Simulation summary

crystal, symmetry, system, method, remark, net spin moment [μB/atom]
strontium manganite, R3̄c, -, MS-B86bl, not the ground state, 0.6
Sc3HfCo4, Pmmm, -, r2SCAN, -, 0.2
MnCo3Pt2Ni2, P-4m2, -, PBEsol, -, 1.3
intermetallic Zr₂VAl₃, R3̄m, opposite spins on successive (0001) layers, LDA, -, 0.0
intermetallic Mn₄PtPd₂Ni₃, P4mm, -, PBEsol, -, 1.7
intermetallic Ru₇Al₂, P3̄m1, in the Fe₇Al₂ lattice, PBEsol, -, 0.1
Ni₄Te₃SO₄, I4mm, opposite spins on successive (110) layers, BEEF-vdW, -, 0.0
intermetallic FeCo₃Pd, P1, ordered Cm structure, PBEsol, -, 1.6
intermetallic Fe₂PtAl₃, P4/mmm, -1% strain applied along the [100] axis, r2SCAN, -, 0.1
manganese molybdate, C2/c, -, r2SCAN+rVV10, not the ground state, 0.8
Mg₂Mn₂S₃Se, R3m, in the Mg₂Cd₂S₃Se lattice, HSE06, -, 1.2
lanthanum molybdenum oxide LaMoO₄, C2/c, -, PBEsol, -, 0.2